Calculated properties

* ZnCdHgAsI3 [Pm]: PBEsol+D3(BJ) (remark: doubtful: it includes the strain energy of another functional's geometry) ΔE_mix vs. Pm Cd2HgAsI3 and Pm Zn2HgAsI3 -4.911 meV/atom